C6H5FN2 [P-1] / rVV10 / volume: 10 Å³/atom
Ti2S3Te [P3m1], at 4 GPa / LDA+SOC / volume: 18 Å³/atom
In4GaN5 [I4/m], +1.6% uniaxial strain along [100] / DFT (PBEsol) / volume: 12 Å³/atom
Ru2NiRhAl2 [P4mm], at 5 GPa / DFT (PBEsol) / volume: 13 Å³/atom